Calculated properties

| Compound | Space group | Theory | Result |
|---|---|---|---|
| IrMgSr2 | R3m, rhombohedral | r²SCAN+rVV10 | minimum magnesium–iridium bond distance d_min 2.59 angstrom; minimum strontium–iridium bond distance d_min 3.26 angstrom; minimum strontium–magnesium bond distance d_min 3.27 angstrom |
| PtAu2 | C2/m | r²SCAN | Pt–Pt nearest-neighbor distance 2.77 angstrom; Au–Au nearest-neighbor distance 2.82 angstrom |